DFT results

germanium (Ge) in Fd-3m, cubic, periodically ordered alloy containing 1 Sn_Ge per 16 Ge lattice sites, charge-neutral Ge15Sn cell with R3m symmetry by r²SCAN => mean lattice constant a (of the host's cell) 5.742 Å
Rh(acac)(CO)2* = Rh(CO)2* + acac* on Rh(211) (Si precoverage 4.5 nm⁻²), 1.78 nm² cell, acac: acetylacetonate by RPBE//rev-vdW-DF2 (remark: the saddle has no imaginary mode on a rigid slab; an earlier saddle may be higher) => activation barrier from the adsorbed reactant 0.40 eV, energy of the transition state relative to the gas-phase reactant -0.33 eV, energy of the transition state less that on the clean surface, both relative to the gas 0.97 eV
non-crystalline Zr2Al2O7, one H2 molecule, most favorable site in one cell, center to nearest glass atom 2.57 Å before insertion, shortest contact after insertion 2.24 Å for H–O, no thermal motion by r2SCAN+rVV10 (remark: a learned potential made the glass; for the intact gas, which may also react with the glass) => Bader charge of the molecule -0.01 e, bond length in the molecule 0.751 Å, largest displacement of an atom of the glass 0.06 Å, strain energy of the glass 0.02 eV
cubic gallium arsenide (GaAs) in F-43m, cubic, Au dopant on the Ga sublattice at the As-core Lomer dislocation (pure edge), Burgers vector 1/2⟨110⟩, line along ⟨110⟩, glide plane (001), core structure: 5/7 ring, one defect per 16.0 Å of line by dielectric-dependent r2SCAN hybrid on r2SCAN geometries (remark: the same calculation in r2SCAN missed its lab check in Si; includes the potential of a charged line, which depends on the cell; the crystal between the cell's cores is strongly sheared) => binding energy to the dislocation (positive if they attract, Fermi level 47% of the way up the gap, charge -2 at the core and -1 in the bulk) 1.73 eV
amorphous Si2N2O with 1.7 NH2, 3.4 OH and 3.4 NH per nm², etch step (*NH)2(*O)SiF + HCl(g) → (*NH)(*O)SiClF + *NH2 (HCl breaking the Si-N back bond), at the Si that starts bonded to F at 1.59, O at 1.64, N at 1.69 and N at 1.71 Å, whose 1.71 Å bond breaks, 1.18 nm² cell by r2SCAN+rVV10 (remark: a proton is already shared or passed in the adsorbed state; one patch of a glass that a learned potential made; one site of one small amorphous model; the saddle covers only a later part of the step; the surface is metastable, as it has a lower form) => zero-point correction to the activation barrier (from the adsorbed state) 0.04 eV
hexagonal vanadium nitride (VN) in P-6m2, hexagonal, diffusion of interstitial fluorine, via F–N kick-out, lowest-diffusivity direction, almost isotropic by r2SCAN+rVV10 + harmonic transition-state theory on rescaled r2SCAN geometries and vibrations (remark: not checked against measurements; a lower path may have been missed; most of the impurity would be trapped at vacancies, so a measured diffusivity would be lower) => log10 of the diffusivity in m²/s (100 °C) -60.7, log10 of the diffusivity in m²/s (400 °C) -36.1, log10 of the diffusivity in m²/s (800 °C) -24.7, activation energy of diffusion (Arrhenius slope at 400 °C) 4.09 eV, log10 of the diffusion prefactor D0 in m²/s (400 °C) -5.5
Q³ α-cristobalite SiO2(101) surface (4.9 SiOH nm⁻²), band of the bend of CH bonded to two C and Ru (mixed with the Si-O stretch of OH bonded to Ru and Si; the 5th highest in wavenumber of 5 such; 7 modes per cell) at the reacting site before the step O-Ru(C5H5)* + H2O → O-Ru(OH)* + CpH (earlier: RuCp2 binds at O-H and loses Cp as CpH), A_cell = 1.6 nm² by rev-vdW-DF2 (remark: such values missed their lab check in r2SCAN+rVV10) => harmonic wavenumber (intensity-weighted mean) 824 cm-1
gallium phosphide (GaP), oxygen–silicon complex (O_P–Si_Ga), charge -1, spin 1/2, about C1 symmetry, nucleus: Ga with 4 P at 2.37 to 2.39 Å, 4.25 Å from the atom with the most spin by PBEsol on HSE06 geometries (remark: this charge is never the stable one) => net spin on the atom (in its Voronoi cell) 0.026 electrons
one adsorbed Re atom on an Au(111) substrate by transition-state theory on RPBE with r2SCAN+rVV10's prefactor (remark: the same calculation in r2SCAN+rVV10 missed its lab check on barriers; only a scale, as the barrier is under 3 kT) => rate per path of hopping in the easiest direction (250 °C) 2e+11 s⁻¹, rate per path of hopping in the easiest direction (400 °C) 3.3e+11 s⁻¹
HCO on the (110) surface of molybdenum precovered with 6.2 iodine atoms per nm², lateral cell area: 1.12 nm² by RPBE//rev-vdW-DF2 (remark: the same calculation in rev-vdW-DF2 missed its lab check on clean surfaces) => formation energy (against CH4(g), H2O(g) and H2(g)) 1.98 eV, change in adsorption energy from the clean surface (positive if weaker) 1.02 eV
bare tetragonal SrTiO3(001), SrO-ended, ordered monolayer of the sulfonic acid C8H18O3S (R-SO3H → RSO3* + H*, R = octyl, H* on a surface anion), 4.95 molecules per square nanometre, with 3 in the computational cell by optB88-vdW on rev-vdW-DF2 geometries (remark: this kind of calculation missed its lab check; such changes were mostly too negative) => change in work function on coating (the step in the vacuum level, with no band bending) 1.98 eV
aqueous cleavage of the Si-O bond of Si(OH)3-OGe(OH)3 (a cluster model of SiGe's oxide) by HF with H3PO4, explicit solvation by 3 extra waters, 1 molar etchant in preassociated form, associative channel by ωB97M-V/C-PCM//B3LYP-D4 (remark: this method missed its lab check) => Gibbs energy of the product complex relative to the separated reactants (25 °C) 7.1 kJ/mol
4H-silicon carbide, scandium–silicon complex (Sc_Si–Si_C), 4H polytype, charge 0, spin 1/2, on the quasi-cubic site of C and the quasi-cubic site of Si, about C3v symmetry, nucleus: C with 4 Si at 1.86 to 1.89 Å, 3.18 Å from the atom with the most spin, mean of 6 alike by HSE06 => isotropic ¹³C hyperfine coupling a -1.34 MHz, axial ¹³C hyperfine coupling b (A∥ = a + 2b) -0.19 MHz, net spin on the atom (in its Voronoi cell) -0.001 electrons
amorphous Ga-Zn oxide (Ga:Zn = 1:2), Zn atom (bonded to 4 O; 3.91 Å from the defect) at interstitial H (charge -1; as a hydroxyl; nearest metals Ga at 2.3 Å, Ga at 2.5 Å, Ga at 2.5 Å, Zn at 3.0 Å and Zn at 3.5 Å) by LAK on r2SCAN geometries (remark: such values missed their lab check; a learned potential made the glass; metals trap two of the electrons, and in HSE06 such forms are almost never as stable as charge +1) => quadrupole coupling C_Q of ⁶⁷Zn -13.0 MHz
hydroxyl-covered (0001) face of alpha-Al2O3 bearing 15.3 bridged OH groups per square nanometre, surface O atom (bonded to H and 2 Al, and to Al of the adsorbate; level with the adsorbate-free surface's top heavy atom) beside the adsorbed product of the step O-AlMe(OiPr)* + H2O → O-Al(OH)(OiPr)* + CH4 (earlier: AlMe2(OiPr) monomer binds at O-H and loses Me as CH4), adsorbed at an areal density of 0.73/nm² by r2SCAN on r2SCAN+rVV10 geometries (remark: the product may have lower forms) => Bader charge of O (ground state) -1.52 e, Bader charge of O (with the core hole, counting its charge) -0.97 e
h-boron nitride, carbon–carbon complex (C_B–C_N), at the measured lattice, charge 0, atom: C with 1 C at 1.37 Å and 2 B at 1.50 Å, part of the defect by r²SCAN => Bader charge of C (ground state) -1.22 e